| compound | symmetry | theory | reflectance (450 nm) [%] | reflectance (550 nm) [%] | reflectance (633 nm) [%] | reflectance (650 nm) [%] |
|---|---|---|---|---|---|---|
| Ca3Ni4Ga2 | C2/m | r²SCAN | 52 | 53 | 57 | 57 |